Computed values

Q: What does r²SCAN give for Fe₄Pt₅Au (P4/mmm, No. 123)?
A: The average interband contribution to Im(ε) in the 800–2500 nm range is 26.

Q: What does r²SCAN give for LaPtAl2 (Cmcm)?
A: The real part of the dielectric function at 633 nm is -2.4 and the imaginary part of the relative permittivity at 633 nm is 21.

Q: What does r²SCAN give for AgVWO6 (P-31c)?
A: The mean Ag Bader volume is 16.8 Å3, the mean V Bader volume is 6.2 Å3, the mean W Bader volume is 8.7 Å3 and the mean O Bader volume is 12.9 Å3.

Task: estimate the r2SCAN+rVV10 result for RaP₃ (C2/m, No. 12).
Answer: average Ra Bader charge 1.43 e and average P Bader charge -0.48 e

Task: estimate the r²SCAN result for ScZr3 (Pmmn).
Answer: spectral extent of optical hyperbolicity 0.00 eV and average interband contribution to Im(ε) in the 800–2500 nm range 43

Task: estimate the r²SCAN result for Ca3Mg4Au4 (Immm).
Answer: spectral extent of optical hyperbolicity 0.00 eV and average interband contribution to Im(ε) in the 800–2500 nm range 52

Q: What does r²SCAN give for LaNiPtAl5 (Imm2)?
A: The ρλ product along the least favorable axis is 20.1 ×10⁻¹⁶ Ω m².

Task: estimate the r²SCAN result for Zr4Ru7Ge6 (Im-3m).
Answer: first-neighbor distance r(Ru–Ge) 2.52 angstrom and first-neighbor distance r(Zr–Ru) 2.88 angstrom

Q: What does r2SCAN+rVV10 give for Ta₅NbTe₁₂ (C2/m, No. 12)?
A: The average volume per atom is 27.5 A^3/atom.

Task: estimate the r²SCAN result for Tl₂TcClF₅ (I4mm, No. 107).
Answer: per-atom electron population of the occupied Tl(6s) states 1.9, centroid of the occupied Tl 6s PDOS (E_VBM = 0) -3.09 eV, per-atom electron population of the occupied Tl(6p) states 0.4, centroid of the occupied Tl 6p PDOS (E_VBM = 0) -3.74 eV, per-atom electron population of the occupied Tc(4d) states 4.6 and centroid of the occupied Tc 4d PDOS (E_VBM = 0) -3.24 eV

Q: What does r²SCAN give for Cu5AgAu6 (Immm)?
A: The ρλ product along the least favorable axis is 9.81 ×10⁻¹⁶ Ω m².

Q: What does r2SCAN+U give for TmCrTeO₆ (P3̄1c, No. 163)?
A: The chromium electric field gradient (Vzz) is 0.86 ×10²¹ V/m², the (Vxx − Vyy)/Vzz at the Cr site is 0.02, the Cr quadrupolar coupling magnitude is 3.11 MHz, the highest-frequency Cr NQR line is 1.56 MHz, the tellurium electric field gradient (Vzz) is 3.08 ×10²¹ V/m² and the (Vxx − Vyy)/Vzz at the Te site is 0.03.

Task: estimate the r²SCAN result for Y₄NiRh (C2/c, No. 15).
Answer: first-neighbor distance r(Y–Ni) 2.73 angstrom and first-neighbor distance r(Y–Rh) 2.83 angstrom

Task: estimate the r2SCAN+rVV10 result for Rb₅PdPoO₂ (P4/mmm, No. 123).
Answer: magnitude of the Pd spin magnetic moment with spin-orbit coupling 0.44 Bohr magnetons and magnitude of the O spin magnetic moment with spin-orbit coupling 0.23 Bohr magnetons

Q: What does r²SCAN give for Fe₅Co₆Rh (Cmmm, No. 65)?
A: The first-neighbor distance r(Fe–Co) is 2.44 angstrom and the first-neighbor distance r(Co–Rh) is 2.51 angstrom.

Q: What does r2SCAN+rVV10 give for KGe₂Cl₆ (C2/m, No. 12)?
A: The density of states at the Fermi level is 0.11 per eV per atom.

Task: estimate the r2SCAN+rVV10 result for K₄SrCl₆ (R3̄c, No. 167).
Answer: average volume per atom 30.1 A^3/atom

Q: What does r²SCAN give for Ta₃W₂Mo₃ (Pmmm, No. 47) (remark: metallic, and in good metals electrons carry most of the heat)?
A: The ratio of bulk modulus to shear modulus is 2.52, the vl is 5.13 km/s, the shear sound velocity is 2.61 km/s, the vm is 2.93 km/s, the Debye temperature TD is 343 K and the minimum lattice thermal conductivity is 0.89 W/(m K).

Task: estimate the r²SCAN result for C15 Laves phase CeRh₂.
Answer: ωp 2.78 eV, rms electron group velocity at EF 2.00 ×10⁵ m/s, product of resistivity and mean free path 16.3 ×10⁻¹⁶ Ω m² and current spin polarisation P -27 %

Q: What does r²SCAN give for Cs3TeF8 (I-42m)?
A: The ΔEf is -2.57 eV atom⁻¹.

Q: What does r2SCAN+rVV10 give for C₇H₇ClO₂S (P2₁/c, No. 14)?
A: The effective mass of electrons at an angle of 11° to the crystallographic a axis is 2.9 m0, the effective electron mass in the b direction is 11 m0 and the electron effective mass me* at 11° from the (001) normal is 12 m0.

Task: estimate the r2SCAN+rVV10 result for C₁₀H₈N₁₂O₂Zn₂ (C2/c, No. 15).
Answer: first-neighbor distance r(N–H) 1.02 angstrom, first-neighbor distance r(C–H) 1.08 angstrom, N–N nearest-neighbor distance 1.28 angstrom, first-neighbor distance r(C–O) 1.29 angstrom, first-neighbor distance r(C–N) 1.32 angstrom and C–C nearest-neighbor distance 1.38 angstrom

Task: estimate the r2SCAN+U result for AgBiCoF₆ (P3̄1c, No. 163).
Answer: splitting between the top valence band and the next same-spin band 0.00 eV

Q: What does r2SCAN+U give for FeTiO₃ (P1, No. 1)?
A: The theoretical band gap Eg is 1.99 eV.